Calculations on a neutral vacant Hf site (Vac_Hf) (next to 2 C and 4 N) in Hf5CN4 [I4/m, #87] (30-atom supercell, elemental reference states) with r2SCAN (remark: doubtful: it includes the strain energy of another functional's geometry) yield a formation enthalpy of 2.81 eV.